Simulation summary

m-zirconium oxide, lanthanum–silicon complex (La$_{\mathrm{Zr}}$–Si$_{\mathrm{Zr}}$), charge -1, atom: Si with 4 O at 1.63 to 1.69 Å, part of the defect by HSE06 ΔSCF on r²SCAN geometries (remark: such values missed their lab check; the frozen core may make Si's shifts 10 to 20% too large) → ΔE$_{B}$(Si 2p) relative to Si_Zr (q = 0) -0.41 eV
amorphous In-Ga oxide (In:Ga = 1:5), O atom (neighbours Ga at 1.88 Å (which has 5 O), Ga at 1.96 Å (5 O), In at 2.19 Å (6 O), In at 2.33 Å (6 O)), defect-free, quenched sample 4 by LAK ΔSCF on r²SCAN geometries (remark: not checked against measurements; a learned potential made the glass) → O 1s binding energy relative to the average for oxygen in the defect-free film 0.00 eV
oxidation of the Ge–Si bond in the SiGe cluster model Ge(SiH$_{3}$)(OH)$_{2}$-SiH$_{3}$ by HO$_{2}$⁻ in water, 2 additional explicit water molecules, 1 M etchant, stepwise oxidation by LC-ωPBE-D3(BJ)/SMD//B3LYP-D4 (remark: this method missed its lab check; ωB97M-V's barriers for Ge and SiGe are far above those from measured etch rates) → ΔG‡(25 °C, largest rise from reactants or any earlier minimum, incl. off-path) 62.9 kJ mol⁻¹
wurtzite GaN [P63mc], Ca on Ga's site next to Ca on Ga's site, charge -1, spin 1/2, about Cs symmetry, nucleus: Ga with 4 N at 1.94 to 1.95 Å, 4.49 Å from the atom with the most spin, mean of 2 alike by r²SCAN on HSE06 geometries → ⁶⁹Ga quadrupole coupling constant -3.12 MHz, ∫(ρ↑ − ρ↓) dV over the atom's Voronoi cell 0.000 electrons
amorphous In-Ga-Zn oxide (In:Ga:Zn = 2:1:3), O atom (neighbours Ga at 1.82 Å (which has 5 O), In at 2.09 Å (5 O), In at 2.17 Å (5 O)), defect-free, quenched sample 2, 1 eV broadening, energy scale calibrated to ZnO's measured peak by r²SCAN with a full core hole (remark: such values missed their lab check; a learned potential made the glass) → O K-edge onset energy (σ = 0.25 Mb) 531.66 eV, O K-edge XAS centroid (528–548 eV) 538.87 eV, O K-edge XANES peak energy (peak 1 of 4) 533.0 eV, O K-edge XAS peak position (peak 2 of 4) 539.0 eV, O K-edge photoabsorption peak location (no. 3 of 4) 541.5 eV, E$_{peak}$ (O K-edge XAS, peak 4 of 4) 544.3 eV
chlorine transfer to the surface (CoCl$_{2}$* → CoCl* + Cl*) on Si-terminated CoSi$_{2}$(111) with an initial Si adatom density of 16.1 nm⁻², cell cross-section 1.12 nm^2 by r²SCAN+rVV10//rev-vdW-DF2 (remark: the same calculation in rev-vdW-DF2 missed its lab check on clean surfaces' barriers) → E$_{a}$ of the reverse step, with the products adsorbed apart as the reference 1.11 eV, apparent activation energy relative to the gas-phase reactant -1.93 eV, change in apparent activation energy relative to the clean surface, both measured from the gas phase 0.75 eV
step Mo((CH$_{3}$)$_{3}$CN)2(N(CH$_{3}$)$_{2}$)2* ⟶ Mo((CH$_{3}$)$_{3}$CN)2(N(CH$_{3}$)$_{2}$)* + N(CH$_{3}$)$_{2}$* over Mo(321) bearing 9.0 × 10¹⁴ NH cm⁻², cell cross-section 1.67 nm^2 by r²SCAN+rVV10//rev-vdW-DF2 (remark: the same calculation in rev-vdW-DF2 missed its lab check on clean surfaces' barriers; the layer rearranges into a higher form than its reference, and a lower one may exist; the search may have missed a lower arrangement of the layer) → change in apparent activation energy relative to the clean surface, both measured from the gas phase 3.07 eV
alpha-aluminium oxide [R-3c, rhombohedral], carbon–carbon complex (C$_{\mathrm{O}}$–C$_{\mathrm{O}}$), most favourable atomic arrangement for each defect charge by HSE06 hybrid DFT (remark: the supercell may bias an open shell's anisotropy; it may have changed its form; not checked against measurements) → change in defect formation energy at +2% biaxial strain in the (001) plane for charge state +1, with the Fermi level at the VBM -421 meV
one nitrogen atom introduced into the amorphous Ta$_{4}$N structure, average over simulation cells, without tunneling correction by r²SCAN + harmonic transition-state theory (remark: not checked against measurements; exchange with the host's own atoms wasn't searched, and may be easier; for H in metallic glasses such barriers are mostly above the measured ones; a learned potential made the glass; may be off by several orders of magnitude) → log10 diffusivity (m²/s, 25 °C) -43.0, log10 diffusivity (m²/s, 100 °C) -35.6, log10 diffusivity (m²/s, 400 °C) -22.6
gaseous CoH(cod), name: (1,5-cyclooctadiene)hydridocobalt by binary-encounter-Bethe (BEB) theory on G0W0 levels//ωB97X-D3(BJ) (remark: not checked against measurements; a ground state's spin is unsure) → total ionization cross section at an incident electron energy of 8 eV 0.176 Å², total ionization cross section at an incident electron energy of 10 eV 0.863 Å², total ionization cross section at an incident electron energy of 12 eV 1.91 Å², total ionization cross section at an incident electron energy of 15 eV 4.40 Å², total ionization cross section at an incident electron energy of 20 eV 9.53 Å², total ionization cross section at an incident electron energy of 30 eV 17.3 Å²
bare β-Ga2O3(010), reacted SiHMe3 (split into C3H9Si (on O) and H (on Ga)), coverage 0.73 per nm² by r²SCAN on r²SCAN+rVV10 geometries (remark: the surface is metastable, as it has a lower form; other products may be lower) → adsorbate-induced vacuum level shift relative to the adsorbate-free surface -0.54 eV
Bi4 cluster adsorbed on clean MgO(100), lowest-lying isomer found, unreacted with the support by r²SCAN+rVV10 (remark: this method missed its lab check) → E$_{b}$ = [n E$_{adatom}$/slab − E$_{cluster}$/slab − (n − 1) E$_{slab}$]/n 1.76 eV, E$_{detach}$ (one atom to an isolated adatom) 2.76 eV, E$_{b}$/n relative to isolated gas-phase atoms (positive = bound) 2.16 eV, fragmentation energy into adsorbed clusters of 2 and 2 atoms 2.84 eV
reaction Si2H6* → 2 SiH3* on Si-terminated tetragonal WSi2(112) precovered with 4.8 CH3 per nm², cell cross-section 1.24 nm^2 by harmonic transition-state theory on optB88-vdW//rev-vdW-DF2 (remark: the same calculation in rev-vdW-DF2 missed its lab check on clean surfaces' barriers; the barrier may be too high, as the path starts above the reactants' lowest state; the layer rearranges into a higher form than its reference, and a lower one may exist) → log10 of the forward rate coefficient in s⁻¹ at 200 °C -7.4, log10 of the forward rate coefficient in s⁻¹ at 300 °C -4.1, log10 of the forward rate coefficient in s⁻¹ at 400 °C -1.8, log10 of the reverse rate coefficient in s⁻¹ per surface site at 300 °C, for unit coverages of the reacting species 0.0, log10 of the reactive sticking coefficient at 300 °C, neglecting site blocking by the layer -16.6
amorphous SnO$_{2}$ network, reaction Sn-O + CH3OH → Sn-OCH3 + H-O of one molecule with one Sn-O bond, reaction product at one 1.92 Å bond chosen for a low-energy saddle point, where the attacked Sn had 6 O neighbours and the leaving O had 2 Sn, its other bond lying at 140° to this one by r²SCAN+rVV10 (remark: a learned potential made the glass; other bonds change too; the attacked bond doesn't fully break) → Sn(attacked)–O(leaving) distance 2.06 Å, d(Sn–O) between the attacked atom and the O from the molecule 2.09 Å, distance d(O–H) between the molecule's O and the H being transferred 3.54 Å, r(leaving O···transferred H) 0.98 Å
bare (100) face of TiN, O atom (in C3H7O; bonded to C, and to Ti of the surface) of the adsorbed product of the step Ti(OiPr)4 → Ti(OiPr)3* + OiPr*, adsorbed at a surface density of 0.86 × 10¹⁴ per cm² by RPBE ΔSCF on r²SCAN+rVV10 geometries (remark: not checked against measurements; not fully relaxed in its magnetic state; the product may have lower forms; the hole is probably overscreened in this small cell) → core-level O 1s binding-energy shift (relative to O bonded to C and Ti in gaseous Ti(OiPr)4, after adding the adsorbate-free surface's work function) -2.34 eV
cubic yttrium(III) oxide, nitrogen–nitrogen complex (N$_{\mathrm{O}}$–N$_{\mathrm{O}}$), charge +2, C2 symmetry, atom: one of the defect's two N, with 1 N and 3 Y as neighbours by r2SCAN meta-GGA → on-site force constant along the stiffest axis (all other atoms fixed) 54.5 eV/Å², on-site force constant along the intermediate principal axis (all other atoms fixed) 7.94 eV/Å², smallest eigenvalue of the on-site force-constant matrix with all other atoms held fixed 2.95 eV/Å²
(111) facet of In$_{2}$O$_{3}$ in the bixbyite structure, hydroxylated to 3.4 bridging OH per nm², C atom (in C2H6InO3; bonded to 3 H and In) of the adsorbed product of the step O-InMe2* + O3 → O-InMe(CH2-OOOH)* (earlier: InMe3 binds at O-H and loses Me as CH4), adsorbed at a surface density of 0.56 × 10¹⁴ per cm² by PBEsol ΔSCF on r²SCAN+rVV10 geometries (remark: not checked against measurements; the product may have lower forms) → C 1s BE shift relative to C coordinated to 3 H and one In in trimethylindium (TMI) vapor -0.59 eV
amorphous mixed oxide of indium, gallium and zinc in the atomic proportions 1:3:2, O atom (bonded to 2 Ga and 1 Zn; 2.93 Å from the defect) at interstitial H (charge -1; as a hydroxyl; nearest metals Ga at 2.3 Å, Zn at 2.4 Å, Zn at 2.7 Å, In at 2.8 Å and Ga at 2.8 Å) by r2SCAN meta-GGA (remark: such values missed their lab check; a learned potential made the glass; metals trap two of the electrons, and in HSE06 such forms are almost never as stable as charge +1; includes a lasting rearrangement of the glass) → oxygen-17 quadrupolar coupling C_Q 5.06 MHz, electric-field-gradient (EFG) asymmetry η 0.47
C monomer on Au(100) by r²SCAN+rVV10 → adatom–Au bond length (shortest) at the most stable site 2.14 Å, elevation above the unadsorbed surface's outermost atom at the energetically lowest site 0.16 Å, atoms-in-molecules (AIM) charge at the lowest-energy site -0.46 e, adatom local spin magnetic moment, magnitude, by Hirshfeld analysis at the energetically most favorable site 0.00 μB
Cl on O's site in amorphous Ga-Zn oxide (Ga:Zn = 1:5), at an O site originally bonded to Ga at 1.84 Å, Zn at 1.96 Å, Zn at 2.06 Å, Zn at 2.15 Å by HSE06 (relaxed in HSE06) (remark: a learned potential made the glass; not checked against measurements; one site in one model) → Fermi level, counted upwards from the conduction band minimum, at which the ion takes two electrons and parts into a neutral O vacancy and a distant ion (charge +1) -0.20 eV
amorphous In-Ga-Zn oxide (In:Ga:Zn = 1:2:1), Ga atom (bonded to 4 O at 1.82 to 1.88 Å) (the lower in coupling of 2 such), defect-free, quenched sample 7 by HSE06 on r²SCAN geometries (remark: such values missed their lab check; a learned potential made the glass) → ⁷¹Ga quadrupole coupling C_Q (eQV_zz/h) -21.8 MHz
unmodified silver (111), ordered monolayer of the phosphonic acid C6H7O3P (R-PO(OH)2 → RPO3H* + ½ H2, R = phenyl), 3.47 molecules/nm², 1 per cell by rev-vdW-DF2 → average number of bonds formed with the substrate 3 per molecule, average O–Ag bond length (molecule–surface) 2.39 Å
acetylacetone (enol) adsorbed on α-cristobalite SiO2(101) with 4.9 Si-H per nm², coverage 0.61 per nm², reacted: C5H9O2 (with H from the surface, on Si) by rev-vdW-DF2//r²SCAN+rVV10 (remark: not checked against measurements; other products may be lower) → reactive adsorption energy E$_{ads}$ vs. gas-phase adsorbate (more negative = stronger binding) -1.27 eV
surface reaction Si$_{2}$H$_{6}$* → SiH$_{3}$SiH$_{2}$* + H* over IrSi(011), Si-terminated, axes b < a < c, with a preadsorbed F density of 5.1 per nm², cell cross-section 1.57 nm^2 by harmonic transition-state theory on RPBE//rev-vdW-DF2 (remark: any barrier to entering the layer is left out) → log10 of the reactive sticking coefficient at 300 °C, neglecting site blocking by the layer -8.5
monoclinic arsenic(III) selenide, niobium atom occupying an arsenic lattice site (Nb$_{\mathrm{As}}$), Wyckoff position 4e, coordinated by 3 Se at 2.43 Å on average by r²SCAN+rVV10 → d$_{min}$(Nb–Se), q = -1 2.46 Å, magnitude of the Nb displacement from its lattice site for defect charge -1 0.78 Å, d$_{min}$(Nb–Se), q = -2 2.38 Å, magnitude of the Nb displacement from its lattice site for defect charge -2 1.32 Å
unmodified aluminum (111), ordered monolayer of the phosphonic acid C4H11O3P (R-PO(OH)2 → RPO3H* + ½ H2, R = butyl), 4.15 molecules/nm², 2 per cell by BEEF-vdW on rev-vdW-DF2 geometries (remark: not checked against measurements) → substrate work function before coating 4.27 eV
amorphous Ga-Zn oxide (Ga:Zn = 5:1), O atom (bonded to 2 Ga and 1 Zn; 3.88 Å from the defect) at an O vacancy with one H 2.4 Å away (charge -1; as H on metal; the missing O was bonded to 3 Ga; the metals nearest to the vacant site are Ga at 1.5 Å, Ga at 1.7 Å, Ga at 2.1 Å, Ga at 3.1 Å and Zn at 3.4 Å) by HSE06 on r²SCAN geometries (remark: such values missed their lab check; a learned potential made the glass; metals trap two of the electrons) → oxygen-17 quadrupolar coupling C_Q 5.98 MHz
monoclinic Al$_{7}$BN$_{8}$ [Cm, monoclinic], manganese atom occupying a boron lattice site (Mn$_{\mathrm{B}}$), ordered phase of the alloy by HSE06 hybrid DFT (remark: less sure for a partly filled d or f shell; the host's gap may be too narrow; this method missed its lab check) → (2+/+) level relative to the valence band maximum 0.36 eV, (2+/+) level's depth below the conduction band minimum 4.68 eV, (+/0) level relative to the valence band maximum 0.84 eV, (+/0) level's depth below the conduction band minimum 4.20 eV, (0/-) level relative to the valence band maximum 1.86 eV, (0/-) level's depth below the conduction band minimum 3.19 eV
Mg-Si co-doped h-BN-like AlN (8.33% Mg, 8.33% Si of cation sites), constrained to be planar, epitaxially strained to the (0001) plane of the wurtzite phase at -3% biaxial strain, single Al$_{40}$Mg$_{4}$Si$_{4}$N$_{48}$ SQS by r2SCAN meta-GGA (remark: the same calculation in HSE06 missed its lab check) → computed energy gap (counting any defect levels) 3.94 eV
halite-structured ZnO with a cation-site Li occupancy of 8.33% and compensating oxygen vacancies making up 4.17% of the O sublattice, σ = 0, single SQS configuration, Zn$_{44}$Li$_{4}$O$_{46}$ by DFT-LDA (remark: not checked against measurements) → cell length a 4.204 Å
a bilayer of PtSSe (Se-Pt-S from the bottom) on SnS2 with its upper layer shifted 1/6 of the cell's long diagonal from AbC CaB stacking, sites lettered from the bottom, anions in capitals, strained to a common lattice, AbC AbC is at 1/3 by r²SCAN+rVV10 (remark: not checked against measurements) → bilayer energy minus that of the AbC AbC stacking sequence 47.22 meV per unit cell, interlayer gap Δz between the interfacial atomic planes 3.528 Å, potential step (top vacuum minus bottom vacuum) -783.3 mV
β-Si$_{3}$N$_{4}$(0001) slab with 6.0 NH$_{2}$ and 6.0 NH surface sites per nm², reaction N-H* + SiH3(NEt2) → N-SiH3* + HNEt2 (first ligand exchange), slab area 1.50 nm² per cell by HSE06-D3(BJ)//r²SCAN+rVV10 → energy of the slab's lowest unoccupied state relative to the vacuum level after reaction and removal of any gas-phase product -0.81 eV